compound	case	theory	remark	C 1s core-electron binding energy (CEBE) from the adsorbate-free substrate's vacuum level on a scale anchored to one measured line [eV]
a-SiO₂ (4.1 Si-CH₃/nm²)	C atom (in C7H6O; bonded to 3 C) of reacted benzaldehyde (turned into C8H9O (with CH3 from the slab, on Si)), coverage 0.69 × 10¹⁴ cm⁻²	HSE06 ΔSCF on r2SCAN+rVV10 geometries	its lab check passed, but had no case like this; one small patch, and a learned potential made the glass; other products may be lower	289.25